First-principles data

Crystal, System, Functional, Remark, Total ionization cross section at an incident electron energy of 70 eV [Å²], Total ionization cross section at an incident electron energy of 100 eV [Å²], Total ionization cross section at an incident electron energy of 200 eV [Å²], Total ionization cross section at an incident electron energy of 500 eV [Å²], Total ionization cross section at an incident electron energy of 1000 eV [Å²]
gaseous TeI4, name: tellurium tetraiodide, binary-encounter-Bethe (BEB) theory on Hartree-Fock orbitals with an ωB97M-V threshold, not checked against measurements, 24.8, 22.5, 16.2, 8.78, 5.15